Calculated properties

Compound, Space group, Theory, Bare conduction-electron plasma energy E_p [eV], Unscreened plasma energy (minimum over polarisation directions) [eV], Lowest plasmon energy ħω_pl [eV], Solar absorptance of an opaque sample [%], Daylight transmission at 10 nm thickness [%], Width of the hyperbolic region [eV]
scandium molybdenum iridium boride (Sc2MoIr5B2), P4/mbm, r2SCAN meta-GGA, 4.04, 2.08, 16.95, 44, 16, 0.29